Computed values

- ordered Sn0.5Ge0.5O2 (space group Cmmm): PBEsol volume 11 Å³/atom
- Al1 As1 Ga1 P1 (space group R3m): r2SCAN net magnetic moment 0.0 μB/atom